Calculated properties

* second activated complex formed as HCl splits the aluminum–nitrogen bond of Al(OH)2(H2O)-NH2 (a cluster mimicking AlN) in aqueous solution, 3 further explicit waters, etchant at 1 mol/L, its parts already together, a path on which the metal first binds the new group; at this point: Al-N breaks: ωB97M-V/SMD//B3LYP-D4 bond order (Wiberg) of the Al–N linkage to the departing fragment 0.10, partial charge on the central Al from IAO population analysis 1.38 e, leaving-nitrogen IAO charge -0.84 e